Crystal	System	Functional	Remark	d(Sr–F) of the new bond in the product [Å]
hydroxylated tetragonal SrTiO3(001), SrO-ended, with 3.3 OH that bridge two Sr and 3.3 lattice OH per nm²	etch step *Sr + *OH + HF(g) + H2O(g) → *Sr-F + H2O(g) + H2O(g) (HF turning OH into H2O, with H2O as the proton's relay, with its F going to Sr), surface area of 1.21 nm² per cell	r²SCAN+rVV10	the surface is metastable, as it has a lower form	2.46